Computed values

r2SCAN meta-GGA run on WIr2Cu in I4/mmm, #139 finished: density of states within about 0.2 eV of the Fermi energy = 0.400 states/eV per atom, average vF = 6.300 10⁵ m/s, ħω_p (directional average) = 5.726 eV, Drude ħω_p (ab-plane component) = 5.027 eV, intraband plasma energy for polarisation parallel to the c axis = 6.915 eV, product of resistivity and electron mean free path, averaged over directions = 10.46 10⁻¹⁶ Ω m²
WC run on V5Cu in Cmmm finished: density of states within about 0.2 eV of the Fermi energy = 1.194 states/eV per atom